RPBE//r²SCAN+rVV10 predicts that a full inhibitor layer of butanethiol (bound by BuSH → C4H9S* + ½ H2) on W(110), with half a layer of O in threefold hollows (2×1) (1.70 nm² cell, 5.3 molecules per nm²) (remark: r2SCAN+rVV10 missed its lab check on layers' densities and losses) has an average reaction energy per molecule of -0.23 eV.

HSE06-D3(BJ)//r²SCAN+rVV10 predicts that the reaction O-H* + Hf(NMe2)4 → O-Hf(NMe2)3* + HNMe2 (Hf(NMe2)4 = tetrakis(dimethylamido)hafnium) at a full inhibitor layer of FC6H4NH2 (bound by FC6H4NH2 + OH* → C6H5NF* + H2O; 3.3 per nm²) on amorphous HfO2 with 6.7 OH per 100 Å² of surface (A = 1.19 nm² per cell) (remark: not checked against measurements; a surface atom is drawn up, over an unknown barrier; one patch of a glass that a learned potential made; the inhibitors move aside, over an unknown barrier) has an energy change of reaction from isolated reactants to adsorbed products of -0.38 eV and an energy of the separated products relative to the separated reactants of -0.40 eV.

transition-state theory on optB88-vdW//r²SCAN+rVV10 gives the reaction [CH3O]* + Ru(chd)(CO)3 → [CH3O]Ru(chd)(CO)2* + CO (Ru(chd)(CO)3 = tricarbonyl(1,3-cyclohexadiene)ruthenium) at a full inhibitor layer of trimethoxy(propyl)silane (bound by Si(nPr)(OMe)3 → SiC5H13O2* + CH3O*; 1.7 per nm²), less one molecule per cell, on clean TiN(100) surface (1.78 nm² periodic slab, gas held at 10 Pa) (remark: not checked against measurements; a spectator ligand has slipped on or left its metal; with estimated vibrations) a log10[k(250 °C)/s⁻¹] for the adsorbed precursor state reacting of -13.7.

transition-state theory on r²SCAN+rVV10 gives methoxo(methyl)bis(methylcyclopentadienyl)hafnium adsorbed on amorphous InGaZnO4 with 6.9 OH per 100 Å² of surface (A = 1.16 nm² per cell) (remark: not checked against measurements; one patch of a glass that a learned potential made; the slab has a lower form) an Arrhenius activation energy Ea,des for desorption of the intact molecule, T = 250 °C of 1.50 eV, a log₁₀ of the Arrhenius prefactor for desorption of the intact molecule, in s⁻¹, at 250 °C of 22.2, a log10[k_des,mol (s⁻¹)] at 150 °C of 4.2, a log10[k_des,mol (s⁻¹)] at 250 °C of 7.7, a log10[k_des,mol (s⁻¹)] at 350 °C of 10.0 and a log10[k_des,mol (s⁻¹)] at 450 °C of 11.6.

r²SCAN+rVV10 gives the reaction Hf(MeCp)2Me(OMe) → C14H19HfO* + H* (by C-H scission; Hf(MeCp)2Me(OMe) = methoxo(methyl)bis(methylcyclopentadienyl)hafnium) on H-covered Ru(0001) (1 ML, fcc sites) (A = 1.01 nm² per cell) a dTS(C–H) of the bond cleaved in the reaction of 1.77 Å, a lower bound on the imaginary frequency of the transition state of 429 1/cm and a zero-point correction to the TS energy referenced to the separated reactants of -0.13 eV.

transition-state theory on rev-vdW-DF2//r²SCAN+rVV10 predicts that HfCl4 adsorbed on a full inhibitor layer of (dimethylamino)trimethylsilane (bound by SiMe3(NMe2) + H* → SiC3H9* + C2H7N; 3.4 per nm²) on Si(100)-(2×1):OH,H (one pair per dimer, OH confined to one side of the dimer row) (1.18 nm² periodic slab, gas held at 10 Pa) (remark: not checked against measurements; with estimated vibrations) has a log10(θ) at adsorption-desorption equilibrium for the intact molecule, 250 °C, reactions ignored of -10.8.

r²SCAN+rVV10 gives AlCl3 adsorbed on a full inhibitor layer of aniline (bound by aniline → C6H6N* + ½ H2; 5.4 per nm²) on bare Cu(111) surface (A = 1.48 nm² per cell) (remark: not checked against measurements) an E_ads of the molecule (negative = bound) of -0.83 eV.

transition-state theory on ωB97M-V//r²SCAN+rVV10 predicts that the reaction [C8H17O3P]H* + HfCp(NMe2)3 → [C8H17O3P]Hf(C5H5)(NMe2)2* + HNMe2 (HfCp(NMe2)3 = (cyclopentadienyl)tris(dimethylamido)hafnium) at a full inhibitor layer of octylphosphonic acid (bound by OctPO3H2 + OH* → PC8H18O3* + H2O; 4.1 per nm²) on amorphous SiO2 with 4.1 OH per 100 Å² of surface (1.45 nm² periodic slab, gas held at 10 Pa) (remark: not checked against measurements; from a constrained structure, not a true saddle; one patch of a glass that a learned potential made; the slab has a lower form; with estimated vibrations) has an Arrhenius activation energy of the reaction from the adsorbed state at 250 °C of 3.99 eV, a log10[k(250 °C)/s⁻¹] for the adsorbed precursor state reacting of -28.2 and a log10 of the probability of reaction per gas-surface collision at 250 °C of -40.9.